Simulation summary

compound  space group  case  method  E − E(Pm order, 50% unlike pairs) [meV/atom]
ordered Ga0.375Al0.625N  P1  P1 order with 50% unlike pairs  PBEsol  -2.283